Simulation summary

crystal; symmetry; method; remark; energy of mixing from BeTi and RuTi in the Pm-3m structure [meV/atom]
cubic Be3RuTi4; Im-3m; DFT-LDA; doubtful: it includes the strain energy of another functional's geometry; 46.37